HSE06 on r²SCAN geometries gives a Ga atom (with a share of the trapped electrons; neighbours O at 1.93, 2.02 and 2.05 Å; nearest metal Zn at 2.47 Å; 1.67 Å from the defect) at an O vacancy holding one H (charge -1; as H on metal; the missing O was bonded to 2 Ga and 1 Zn; nearest metals Zn at 1.5 Å, Ga at 1.7 Å, Ga at 2.1 Å, In at 3.3 Å and In at 3.8 Å) in a-InGaZnO4 at a low density of 5.24 g/cm³ (remark: such values missed their lab check; a learned potential made the glass; metals trap two of the electrons, and in HSE06 such forms are almost never as stable as charge +1) a quadrupole coupling C_Q of ⁷¹Ga of -34.9 MHz and a field-gradient asymmetry η of 0.24.

HSE06 on r²SCAN geometries predicts that a Ga atom (bonded to 4 O; 3.81 Å from the defect) at an O vacancy (charge +2; the missing O was bonded to 3 Ga; nearest metals Ga at 1.9 Å, Ga at 2.0 Å, Ga at 2.1 Å, Ga at 2.7 Å and Ga at 2.9 Å) in amorphous Ga2O3 (remark: such values missed their lab check; a learned potential made the glass) has a quadrupole coupling C_Q of ⁷¹Ga of 18.7 MHz.